Calculated properties

At the GAM level, a (001)-oriented film of Ni1 Pt1 (about 8 Å thick, with Co for the outermost Ni) shows an electron work function of 4.94 eV. According to r²SCAN, the (100) surface of tetragonal La1 Pt2 Sc1 Zn1 in I4̄m2 (6.1 Å film) has an electron work function of 3.52 eV. At the MGGAC level, the (101) surface of tetragonal Ca1 Ni4 Si2 in I4/mcm (7.6 Å film) shows an electron work function of 3.81 eV. According to r2SCAN+SOC, the (11-20) surface of BaLaAl2Ge2 in P-3m1 (8.6 Å film) has an electron work function of 3.58 eV. According to r2SCAN+D3(BJ), a two-dimensional (2D) nanosheet of trigonal Ge1 I1 La1 in P3̄m1 (1 layer) (remark: doubtful) has an electron work function of 4.16 eV. According to r²SCAN, the (110) surface of tetragonal Ga1 Ru2 W1 in P4/mmm (6.3 Å film) has an electron work function of 4.83 eV. According to GGA-PBEsol, a (010)-oriented film of Ge1 Ni2 V1 (about 8 Å thick (on the ordered crystal's own axes), with Co for the outermost Ni) has an electron work function of 4.67 eV. At the r²SCAN level, the (001) surface of orthorhombic Ga1 Ti2 in Cmcm (6.8 Å film) shows an electron work function of 4.34 eV.